amorphous HfO2 with 6.7 OH per nm², reaction [C6H5FN]* + HfCl4 → Cl* + [C6H5FN]HfCl3 at a full inhibitor layer of FC6H4NH2 (bound by FC6H4NH2 + OH* → C6H5NF* + H2O; 3.3 per nm²), less one molecule per cell,, 1.19 nm² cell by optB88-vdW//r²SCAN+rVV10 (remark: not checked against measurements; from a constrained structure, not a true saddle; one patch of a glass that a learned potential made) -> saddle-point energy relative to the isolated reactants -1.25 eV, transition-state energy relative to the adsorbed state 1.31 eV